DFT results

HSE06 predicts that PdPtSn2S6 (space group Cm) has a calculated VBM–CBM gap of 1.96 eV. r2SCAN gives AlIn7As2Sb6 (space group Pm) a crystal density of 5.431 g/cm3, a mean nearest-neighbour distance of 2.712 angstrom, a lattice parameter a of 9.044 angstrom, a cell length b of 4.527 angstrom, a lattice parameter c of 12.78 angstrom and a lattice angle β of the conventional cell of 90.09 deg. HSE06 predicts that NiLi2Sr (space group Cmcm) has a lowest q = 0 optical phonon frequency ν_opt (minus sign if imaginary) of 53.60 cm⁻¹. LDA gives Sn2VSSe5 (space group P3m1) (remark: doubtful: it includes the strain energy of another functional's geometry) an enthalpy of formation of -0.45 eV per atom. r2SCAN predicts that InWV (space group P3m1) (on the lattice of VWAl) has a mean nearest-neighbour distance of 2.626 angstrom and an In-site bond length averaged over the 14 nearest neighbours of 2.839 angstrom. PBEsol predicts that PdSr2H4 (space group I4/mmm) has a mh* (harmonic average over directions) of 1.027 m₀, a Hill shear modulus of 23.08 GPa, an aggregate Young's modulus Y (VRH) of 58.62 GPa, a C11 of 85.11 GPa and a C12 of 18.34 GPa. r2SCAN gives Zn5MgSe4Te2 (space group P31m) an average volume per atom of 25.2 A^3/atom. r2SCAN predicts that Tl2PtF6 (space group P-3m1) (remark: doubtful: two programs disagree under PBEsol) has a shortest bond length from Tl to its first coordination sphere of 2.902 angstrom.